Task: estimate the hybrid DFT (HSE06) result for Ta_Mo + H adatom pair in a suspended 2H-MoS<sub>2</sub> monolayer (remark: the same atoms are lower as another defect; such sites, shapes and spins missed their lab check).
Answer: spin magnetic moment per supercell, charge state +1 1 μ_B, d<sub>NN</sub>(Ta–S), q = +1 2.41 Å, Bader charge of the Ta atom in charge state +1 1.87 e, d<sub>NN</sub>(H–S), q = +1 1.35 Å, H atom height h relative to the outer atomic plane of the sheet at charge +1 1.26 Å and Bader charge of the H atom in charge state +1 0.10 e

Task: estimate the hybrid DFT (HSE06) result for a vacancy of W beside an adatom of H in free-standing monolayer 2H-WS2 (remark: such sites, shapes and spins missed their lab check).
Answer: spin magnetic moment per supercell, charge state +1 0.0 μ_B, d<sub>NN</sub>(H–S), q = +1 1.35 Å, H atom height h relative to the outer atomic plane of the sheet at charge +1 1.13 Å, Bader charge of the H atom in charge state +1 0.03 e, spin magnetic moment per supercell, charge state 0 1 μ_B and d<sub>NN</sub>(H–S), q = 0 1.35 Å

Task: estimate the hybrid DFT (HSE06) result for interstitial H near the interface of SiO2 on the polar faces of 4H-SiC (0.6 Å into the amorphous SiO2 from interface 1, the Si face, (0001), of 4H-SiC against SiO2, bonded to 1 Si at charge +1, bonded to 1 Si at charge -1) (remark: one site in one model).
Answer: integrated spin density in charge state -1 0.00 μ_B, shortest bond length of the H atom, to Si, charge state -1 1.485 Å and intrinsic atomic orbital (IAO) partial charge of H in charge state -1 -0.12 e

Task: estimate the hybrid DFT (HSE06) result for Bi substituting for Se in free-standing monolayer InSe (remark: such sites, shapes and spins missed their lab check).
Answer: spin magnetic moment per supercell, charge state -1 0.0 μ_B, d<sub>NN</sub>(Bi–In), q = -1 2.85 Å and Bader charge of the Bi atom in charge state -1 -0.24 e

Task: estimate the hybrid DFT (HSE06) result for an O vacancy with added N near the interface of amorphous HfO2 on amorphous InGa3Zn2O8 (0.1 Å into the amorphous HfO2 from interface 2) (remark: one site in one model).
Answer: integrated spin density in charge state +2 1 μ_B, shortest bond length of the N atom, to O, charge state +2 1.323 Å, intrinsic atomic orbital (IAO) partial charge of N in charge state +2 -0.49 e and maximum Hirshfeld spin moment on a single atom (N), charge state +2 0.48 μ_B

Task: estimate the hybrid DFT (HSE06) result for Ni on N's site in free-standing monolayer h-BN (remark: such sites, shapes and spins missed their lab check).
Answer: spin magnetic moment per supercell, charge state +1 0.0 μ_B, d<sub>NN</sub>(Ni–B), q = +1 1.90 Å, Bader charge of the Ni atom in charge state +1 -0.28 e, spin magnetic moment per supercell, charge state 0 1 μ_B, d<sub>NN</sub>(Ni–B), q = 0 1.89 Å and Bader charge of the Ni atom in charge state 0 -0.59 e

Q: What does hybrid DFT (HSE06) give for an N dangling bond (backed by three Al) with O in place of the N near the interface of Al2O3 on Al0.25Ga0.75N(0001) (1.3 Å into the Al0.25Ga0.75N from interface 2, the N face, (000-1), of Al0.25Ga0.75N against Al2O3) (remark: one site in one model)?
A: The integrated spin density in charge state 0 is 0.00 μ_B, the shortest bond length of the O atom, to Al, charge state 0 is 1.847 Å and the intrinsic atomic orbital (IAO) partial charge of O in charge state 0 is -0.86 e.

Q: What does hybrid DFT (HSE06) give for defect complex of an oxygen vacancy and an added chlorine atom near the a-HfO<sub>2</sub>/a-In<sub>3</sub>GaZn<sub>2</sub>O<sub>8</sub> heterointerface (0.5 Å into the amorphous In3GaZn2O8 from interface 1) (remark: one site in one model)?
A: The integrated spin density in charge state +1 is 0.00 μ_B, the shortest bond length of the Cl atom, to Zn, charge state +1 is 2.235 Å and the intrinsic atomic orbital (IAO) partial charge of Cl in charge state +1 is -0.37 e.

Q: What does hybrid DFT (HSE06) give for an O vacancy near the o-Hf<sub>0.5</sub>Zr<sub>0.5</sub>O<sub>2</sub>(100)/a-SiO<sub>2</sub> interface (0.6 Å into the amorphous SiO2 from interface 1, at a site bonded to 1 Hf + 1 Si) (remark: one site in one model)?
A: The integrated spin density in charge state +2 is 0.00 μ_B and the closest Si···Hf approach across the vacancy at charge state +2 is 4.36 Å.

Task: estimate the hybrid DFT (HSE06) result for substitutional C on the O site plus added H near the a-SiO<sub>2</sub>/a-InGaZnO<sub>4</sub> heterointerface (interface model 2) (1.7 Å into the amorphous SiO2 from interface 1) (remark: one site in one model).
Answer: integrated spin density in charge state -1 0.00 μ_B

Q: What does hybrid DFT (HSE06) give for an O vacancy near the interface of Hf<sub>0.5</sub>Zr<sub>0.5</sub>O<sub>2</sub>/SiO<sub>2</sub> on the (001) surface of Si (0.9 Å into the amorphous Hf0.5Zr0.5O2 from interface 3, the second interface of SiO2 with Hf0.5Zr0.5O2, at a site bonded to 1 Si + 2 Zr) (remark: one site in one model)?
A: The integrated spin density in charge state -1 is 1 μ_B, the closest Si···Zr approach across the vacancy at charge state -1 is 2.98 Å and the maximum Hirshfeld spin moment on a single atom (Zr), charge state -1 is 0.49 μ_B.

Task: estimate the hybrid DFT (HSE06) result for interstitial H near the interface of HfO2/SiO2 on Si(001) (1.0 Å into the Si from interface 1, the upper (001) face of Si against SiO2, bonded to 2 Si at charge +1, bonded to 1 Si at charge -1) (remark: one site in one model; its depth differs with its charge).
Answer: integrated spin density in charge state -1 0.00 μ_B, shortest bond length of the H atom, to Si, charge state -1 1.497 Å and intrinsic atomic orbital (IAO) partial charge of H in charge state -1 -0.19 e

Q: What does hybrid DFT (HSE06) give for an N dangling bond (backed by two Si) with added H near the interface of Si4O5N2 on Si(001) (4.5 Å into the amorphous Si4O5N2 from interface 2) (remark: one site in one model)?
A: The integrated spin density in charge state 0 is 0.00 μ_B.

Task: estimate the hybrid DFT (HSE06) result for interstitial H near the interface of SiO2 on Si(110) (0.0 Å into the Si from interface 2, bonded to 1 O at charge +1, bonded to 1 Si at charge -1) (remark: one site in one model; its depth differs with its charge).
Answer: integrated spin density in charge state +1 0.00 μ_B, shortest bond length of the H atom, to O, charge state +1 0.987 Å and intrinsic atomic orbital (IAO) partial charge of H in charge state +1 0.42 e

Q: What does hybrid DFT (HSE06) give for defect complex of an oxygen vacancy and an added hydrogen atom near the a-HfO<sub>2</sub>/a-SiO<sub>2</sub> heterointerface (1.2 Å into the amorphous HfO2 from interface 1) (remark: one site in one model; its rebonding leaves an atom further out short of a bond; its depth differs with its charge)?
A: The integrated spin density in charge state -1 is 0.00 μ_B, the shortest bond length of the H atom, to Hf, charge state -1 is 2.043 Å and the intrinsic atomic orbital (IAO) partial charge of H in charge state -1 is -0.32 e.

Q: What does hybrid DFT (HSE06) give for the adsorbed O atom on suspended monolayer GeS with the puckered, black-phosphorus-like structure (remark: the same atoms are lower as another defect; such sites, shapes and spins missed their lab check)?
A: The spin magnetic moment per supercell, charge state +2 is 0.0 μ_B, the d<sub>NN</sub>(O–Ge), q = +2 is 1.74 Å, the O atom height h relative to the outer atomic plane of the sheet at charge +2 is 0.79 Å, the Bader charge of the O atom in charge state +2 is -1.27 e, the spin magnetic moment per supercell, charge state +1 is 1 μ_B and the d<sub>NN</sub>(O–Ge), q = +1 is 1.75 Å.

Q: What does hybrid DFT (HSE06) give for an O vacancy with added 2 H near the interface of amorphous Al2O3 on amorphous InGa3Zn2O8 (0.4 Å into the amorphous Al2O3 from interface 2) (remark: one site in one model)?
A: The integrated spin density in charge state +2 is 0.00 μ_B.

Q: What does hybrid DFT (HSE06) give for an unsaturated bond on Ge coordinated by three O atoms close to where nitrided GeO<sub>2</sub> meets the Ge(001) surface (5.1 Å into the amorphous GeO2 from interface 1) (remark: one site in one model)?
A: The integrated spin density in charge state -1 is 0.00 μ_B, the shortest bond length of the Ge atom, to O, charge state -1 is 1.859 Å and the intrinsic atomic orbital (IAO) partial charge of Ge in charge state -1 is 0.80 e.

Q: What does hybrid DFT (HSE06) give for an N dangling bond (backed by two Si) with added H near the interface of SiO2 on Si3N4 (model 2) (1.2 Å into the amorphous Si3N4 from interface 2) (remark: one site in one model)?
A: The integrated spin density in charge state 0 is 0.00 μ_B.

Q: What does HSE06-D3(BJ) on r2SCAN+rVV10 geometries give for a single Cl atom interacting with a free-standing graphene sheet with one C vacancy (at the transition state for passing through)?
A: The net magnetic moment is 1 μ_B.

Q: What does hybrid DFT (HSE06) give for nitrogen vacancy near the Al<sub>2</sub>O<sub>3</sub>/GaN(0001) interface (1.5 Å into the GaN from interface 1, the Ga face, (0001), of GaN against Al2O3, at a site bonded to 4 Ga) (remark: one site in one model)?
A: The integrated spin density in charge state -3 is 0.00 μ_B and the shortest Ga···Ga separation across the vacancy, charge state -3 is 2.43 Å.

Q: What does hybrid DFT (HSE06) give for O replacing one Se atom in isolated 1L puckered GeSe (remark: such sites, shapes and spins missed their lab check)?
A: The spin magnetic moment per supercell, charge state -1 is 1 μ_B, the d<sub>NN</sub>(O–Ge), q = -1 is 1.77 Å, the Bader charge of the O atom in charge state -1 is -1.30 e, the spin magnetic moment per supercell, charge state -2 is 0.0 μ_B, the d<sub>NN</sub>(O–Ge), q = -2 is 1.82 Å and the Bader charge of the O atom in charge state -2 is -1.31 e.

Task: estimate the hybrid DFT (HSE06) result for monolayer 1T-HfS<sub>2</sub> (free-standing) containing CH_S (remark: such sites, shapes and spins missed their lab check).
Answer: spin magnetic moment per supercell, charge state +2 1 μ_B, spin magnetic moment per supercell, charge state +1 0.0 μ_B, spin magnetic moment per supercell, charge state 0 1 μ_B and spin magnetic moment per supercell, charge state -1 0.0 μ_B

Q: What does hybrid DFT (HSE06) give for tungsten substituting for gallium together with added fluorine near the amorphous Al<sub>2</sub>O<sub>3</sub>/amorphous InGaZnO<sub>4</sub> interface (0.5 Å into the amorphous InGaZnO4 from interface 1) (remark: one site in one model)?
A: The integrated spin density in charge state +2 is 0.00 μ_B.